Computed values

formula	symmetry	system	theory	remark	result	expt.
ferroelectric sodium nitrite(110) slab	-	11.9 Å thin film	r2SCAN	-	ionization energy 6.02 eV	-
delta′-dititanium nitride(001) slab	-	8.9 Å thin film	PBE	-	surface energy 1.90 J/m2	-
ScCdInO4(11-20) slab	R3m, no. 160	7.0 Å thin film	PBE	-	electron affinity 4.15 eV	-
Zn2SO	P4/mmm	-	r2SCAN	doubtful: the gap is so narrow that the bands may be inverted	mean electron mass 0.26 m_e	-
NbVP2(010) slab	Imm2, no. 44	8.2 Å thin film	PBE	-	mean distance to the nearest neighbour 2.412 Å; distance between the film's outermost nuclei 6.602 Å; shortest distance between two atoms 2.351 Å	-
HfFe2	Fd-3m, no. 227	-	PBEsol	-	density of states within about 0.4 eV of the Fermi level 0.828 states/eV per atom; spin polarisation near the Fermi level -8.06 %; largest spin moment on one atom 1.825 μB	-
indium nitride (InN)	-	arsenic-for-nitrogen substitution, 1 in every 18 substituted	PBEsol	-	theoretical gap between filled and empty levels 0.000 eV	-
C	Fd-3m	F substituting for C, 1 in 32	WC	-	theoretical widest gap near the Fermi level 1.323 eV; theoretical gap between filled and empty levels 0.000 eV	undoped C (diamond, Fd-3m): band gap = 5.5 eV (298 K)
trigonal GST124	-	-	rev-vdW-DF2	-	theoretical band gap 0.23 eV	-
ZrSn2Se3S3	-	sheet	HSE03	doubtful: it includes the strain energy of another functional's geometry	energy of mixing from ZrSn2S6 and ZrSn2Se6 as such sheets -5.488 meV/atom	-
silicon (Si)	-	(110) face, film thickness: 13.6 Å, termination: H	HSE06	-	ionization energy 5.07 eV	-
GaAlNAs	R3m, no. 160	tin-for-aluminum substitution, 1 in every 7 substituted	r2SCAN	-	density of states within about 0.4 eV of the Fermi level 0.092 states/eV per atom	-
InGaAlP3(11-20) slab	P3m1, no. 156	4.0 Å thin film	PBE	-	ionization energy 5.72 eV	-
CuAl3(11-20) slab	R-3m, no. 166	5.7 Å thin film	PBE	-	surface energy 0.97 J/m2	-
ordered InTe0.25Se0.25S0.5	P3m1, no. 156	-	PBE+D3(BJ)	-	energy of formation -0.46 eV/atom	-
ordered Ta0.25Nb0.75Co2	R3m, no. 160	-	PBEsol	-	energy of formation -0.22 eV/atom	-